Calculated properties

Hf substituting for Nb (site 5 of 7) in Nb13Pd3 (space group Amm2) (1 in 26) was studied in TM, where its near-Fermi-level density of states (DOS, window half-width ≈ 0.4 eV) equals 0.924 states/eV per atom.

Within vdW-DF-C09, Y$_{3}$Fe$_{2}$B$_{2}$N$_{3}$ (space group I4/mmm) is found to have a near-Fermi-level density of states (DOS, window half-width ≈ 0.4 eV) of 0.302 states/eV per atom, a near-E$_{F}$ spin polarization of -9.83 % and a largest on-site spin moment of 1.458 Bohr magnetons.

Within DFT-PBEsol, a neutral C interstitial in Ca2Cu4ZnGe3 (space group P-4m2) (30-atom cell) is found to have a near-Fermi-level density of states (DOS, window half-width ≈ 0.4 eV) of 0.372 states/eV per atom.

A neutral missing aluminum atom (V$_{\mathrm{Al}}$) (11-fold site) in CrCoAl$_{5}$ (space group P4/mmm) (calculated in a cell of 28 atoms) was studied in WC, where its near-Fermi-level density of states (DOS, window half-width ≈ 0.4 eV) equals 0.540 states/eV per atom, its near-E$_{F}$ spin polarization equals 14.22 %, its net spin magnetisation per cell equals 10.08 Bohr magnetons and its largest on-site spin moment equals 2.424 Bohr magnetons.

A substitutional arsenic impurity at the tungsten site (As$_{\mathrm{W}}$) in W$_{2}$B (space group I4/mcm) (1 out of 16) was studied in hybrid DFT (HSE06), where its near-Fermi-level density of states (DOS, window half-width ≈ 0.4 eV) equals 0.390 states/eV per atom.

A neutral La vacancy (3-fold site) in La8Ge5Sb (space group I-4) (28-atom cell) was studied in DFT-PBEsol (remark: doubtful), where its near-Fermi-level density of states (DOS, window half-width ≈ 0.4 eV) equals 0.637 states/eV per atom.

Within r²SCAN+SOC, a neutral missing titanium atom (V$_{\mathrm{Ti}}$) (site 2 of 3) in NbTi$_{3}$O$_{8}$ (space group Pmm2) (calculated in a cell of 24 atoms) (remark: doubtful: a missing or small moment may come from starting with too little spin, or none) is found to have a near-Fermi-level density of states (DOS, window half-width ≈ 0.4 eV) of 0.650 states/eV per atom.

Within DFT-PBEsol, a neutral gallium-on-antimony antisite defect (Ga$_{\mathrm{Sb}}$) in RhGaSb (space group F$\bar{4}$3m) (calculated in a cell of 24 atoms) is found to have a near-Fermi-level density of states (DOS, window half-width ≈ 0.4 eV) of 0.449 states/eV per atom.

A neutral tungsten-on-tantalum antisite defect (W$_{\mathrm{Ta}}$) (site 2 of 2) in Ta$_{2}$NbWS$_{8}$ (space group Pmm2) (calculated in a cell of 24 atoms) was studied in rVV10, where its near-Fermi-level density of states (DOS, window half-width ≈ 0.4 eV) equals 0.544 states/eV per atom.

Within hybrid DFT (HSE06), a neutral missing tantalum atom (V$_{\mathrm{Ta}}$) (site 1 of 7) in ordered Ta$_{1.75}$Nb$_{0.25}$N (space group P3m1) (calculated in a cell of 48 atoms) is found to have a near-Fermi-level density of states (DOS, window half-width ≈ 0.4 eV) of 0.348 states/eV per atom.

A substitutional indium impurity at the aluminum site (In$_{\mathrm{Al}}$) (10-fold site) in Zr$_{2}$Al$_{3}$ (space group Fdd2) (1 out of 18) was studied in r²SCAN+SOC, where its near-Fermi-level density of states (DOS, window half-width ≈ 0.4 eV) equals 0.524 states/eV per atom.

A neutral native platinum interstitial (Pt$_{\mathrm{i}}$) in La$_{6}$IrCoPt$_{2}$ (space group R3) (calculated in a cell of 30 atoms) was studied in hybrid DFT (HSE06), where its near-Fermi-level density of states (DOS, window half-width ≈ 0.4 eV) equals 0.603 states/eV per atom.

A neutral Pt-on-Zn antisite (site 2 of 2) in NbPt12Zn3 (space group P4/mmm) (32-atom cell) was studied in r²SCAN+SOC, where its near-Fermi-level density of states (DOS, window half-width ≈ 0.4 eV) equals 0.725 states/eV per atom.

A substitutional niobium impurity at the zirconium site (Nb$_{\mathrm{Zr}}$) in Zr$_{2}$PtGa$_{2}$ (space group P4/mbm) (1 out of 12) was studied in DFT-PBEsol, where its near-Fermi-level density of states (DOS, window half-width ≈ 0.4 eV) equals 0.450 states/eV per atom.

Zn substituting for Cu in Zr2CuTe4 (space group I41/amd) (1 in 4) was studied in DFT (r2SCAN), where its near-Fermi-level density of states (DOS, window half-width ≈ 0.4 eV) equals 0.471 states/eV per atom.

Ru substituting for Rh in Hf3RhCu2Al3 (space group P31m) (1 in 6) was studied in r²SCAN+rVV10, where its near-Fermi-level density of states (DOS, window half-width ≈ 0.4 eV) equals 0.585 states/eV per atom.

Mg2YPd4Zn (space group R-3m) was studied in MS-B86bl, where its near-Fermi-level density of states (DOS, window half-width ≈ 0.4 eV) equals 0.418 states/eV per atom.

A substitutional silver impurity at the magnesium site (Ag$_{\mathrm{Mg}}$) in Sr$_{4}$Mg$_{3}$ (space group Cmmm) (1 out of 12) was studied in DFT-PBEsol, where its near-Fermi-level density of states (DOS, window half-width ≈ 0.4 eV) equals 1.056 states/eV per atom.

TiAlPt$_{10}$P$_{2}$ (space group I4/mmm) was studied in DFT-PBEsol, where its near-Fermi-level density of states (DOS, window half-width ≈ 0.4 eV) equals 0.435 states/eV per atom and its mixing enthalpy with respect to P4/mmm TiPt$_{5}$P and P4/mmm AlPt$_{5}$P equals 0.392 meV per atom.

Within DFT-PBEsol, Ti$_{6}$CuAl$_{2}$ (space group P$\bar{6}$2m) is found to have a near-Fermi-level density of states (DOS, window half-width ≈ 0.4 eV) of 1.121 states/eV per atom, a Voigt–Reuss–Hill shear modulus of 62.98 GPa, a Hill-averaged Young's modulus of 162.2 GPa, an elastic stiffness coefficient c$_{11}$ of 216.4 GPa, an elastic stiffness coefficient c$_{12}$ of 100.4 GPa and an elastic stiffness coefficient c$_{13}$ of 79.54 GPa.

A neutral nickel-on-hafnium antisite defect (Ni$_{\mathrm{Hf}}$) in HfRuNiSi$_{2}$ (space group I$\bar{4}$m2) (calculated in a cell of 25 atoms) was studied in BEEF-vdW, where its near-Fermi-level density of states (DOS, window half-width ≈ 0.4 eV) equals 0.476 states/eV per atom.

Within DFT (r2SCAN), a substitutional tantalum impurity at the titanium site (Ta$_{\mathrm{Ti}}$) in ordered Hf$_{0.2}$Ti$_{0.8}$C (space group I4/m) (1 out of 12) is found to have a near-Fermi-level density of states (DOS, window half-width ≈ 0.4 eV) of 0.158 states/eV per atom.

A substitutional tantalum impurity at the vanadium site (Ta$_{\mathrm{V}}$) in NbVCu$_{2}$Ge$_{4}$ (space group P4mm) (1 out of 4) was studied in DFT (LDA), where its near-Fermi-level density of states (DOS, window half-width ≈ 0.4 eV) equals 0.328 states/eV per atom.

A substitutional molybdenum impurity at the zirconium site (Mo$_{\mathrm{Zr}}$) (site 2 of 2) in Zr$_{4}$AuC$_{2}$As (space group P$\bar{6}$m2) (1 out of 16) was studied in r²SCAN+SOC, where its near-Fermi-level density of states (DOS, window half-width ≈ 0.4 eV) equals 0.481 states/eV per atom.

A neutral C interstitial in FeIrB (space group Fdd2) (24-atom cell) was studied in HISS, where its near-Fermi-level density of states (DOS, window half-width ≈ 0.4 eV) equals 0.199 states/eV per atom, its near-E$_{F}$ spin polarization equals -9.25 %, its net spin magnetisation per cell equals 22.88 Bohr magnetons and its largest on-site spin moment equals 3.264 Bohr magnetons.

Within DFT (r2SCAN), a neutral missing palladium atom (V$_{\mathrm{Pd}}$) (site 4 of 5) in ZrPd$_{14}$Bi (space group P4/mmm) (calculated in a cell of 32 atoms) is found to have a near-Fermi-level density of states (DOS, window half-width ≈ 0.4 eV) of 0.924 states/eV per atom.

A neutral missing palladium atom (V$_{\mathrm{Pd}}$) (12-fold site) in CaYPd$_{8}$B$_{2}$ (space group P$\bar{3}$1m) (calculated in a cell of 36 atoms) was studied in DFT (r2SCAN), where its near-Fermi-level density of states (DOS, window half-width ≈ 0.4 eV) equals 0.290 states/eV per atom.

TiNbWN$_{3}$ (space group P$\bar{6}$) was studied in hybrid DFT (HSE06), where its near-Fermi-level density of states (DOS, window half-width ≈ 0.4 eV) equals 0.045 states/eV per atom.

Within BEEF-vdW, a substitutional gallium impurity at the zinc site (Ga$_{\mathrm{Zn}}$) (site 2 of 4) in Hf$_{3}$VZn$_{8}$ (space group Cm) (1 out of 24) is found to have a near-Fermi-level density of states (DOS, window half-width ≈ 0.4 eV) of 0.659 states/eV per atom, a near-E$_{F}$ spin polarization of -18.06 %, a net spin magnetisation per cell of 4.985 Bohr magnetons and a largest on-site spin moment of 1.987 Bohr magnetons.

Within DFT (r2SCAN), a neutral Pt-on-Y antisite in Y2PtPd5 (space group Pbam) (32-atom cell) is found to have a near-Fermi-level density of states (DOS, window half-width ≈ 0.4 eV) of 0.629 states/eV per atom.

KAg$_{3}$ClF$_{5}$ (space group Pm) was studied in DFT-PBEsol, where its near-Fermi-level density of states (DOS, window half-width ≈ 0.4 eV) equals 0.425 states/eV per atom.

CrB$_{2}$ (space group P6$_{3}$/mmc) was studied in MS1, where its near-Fermi-level density of states (DOS, window half-width ≈ 0.4 eV) equals 0.337 states/eV per atom.